| crystal | symmetry | system | method | workfunction [eV] |
|---|---|---|---|---|
| Ti5MnRh4 (1 0 1) | P4/mmm | 5.8 Å film | HSE03 | 3.7 |
| Mg3Ir2PdIn3 (10-10) | P-62m | 13.3 Å film | PBEsol | 4.2 |
| ScZr8 | - | film with its surfaces parallel to the (10-10) planes, about 7 Å thick ({11-20} on the underlying hexagonal axes), with Ta for the outermost Zr | PBEsol | 4.7 |
| Hf2Te | - | film with its surfaces parallel to the (100) planes, about 8 Å thick | HSE06 | 4.0 |